## Co6GeMgSi5 in P-6m2
DFT (PBEsol) results
remark: doubtful: the cell and its end members may not have kept one structure
mixing energy relative to MgCo6Ge6 and MgCo6Si6 in the P6/mmm structure: 13.05 meV per atom